Simulation summary

| crystal | space group | system | functional | remark | relative total energy (P213 phase taken as zero) [meV atom⁻¹] |
|---|---|---|---|---|---|
| cobalt monosilicide | F-43m | - | PBE | doubtful: it includes the strain energy of another functional's geometry | 976.1 |
| α-quartz silicon dioxide | P3<sub>2</sub>21 | - | LDA | doubtful: it includes the strain energy of another functional's geometry | -11.28 |
| nickel monosilicide | P6<sub>3</sub>/mmc | B4-type starting model | PBEsol | doubtful: it includes the strain energy of another functional's geometry | 462.6 |
| platinum silicide | P6<sub>3</sub>mc | - | rSCAN | doubtful: it includes the strain energy of another functional's geometry | 43.84 |
| osmium monosilicide | P6<sub>3</sub>/mmc | B4-type starting model | r²SCAN | doubtful: it includes the strain energy of another functional's geometry | 798.9 |
| iron monosilicide | F-43m | - | MACE-MPA-0 (machine-learned potential) | - | 1171 |
| cobalt monogermanide | P6<sub>3</sub>/mmc | - | SevenNet-l3i5 (machine-learned potential) | - | 502.6 |
| ruthenium monosilicide | P6<sub>3</sub>/mmc | - | PET-OMAD-S (machine-learned potential) | - | 288.6 |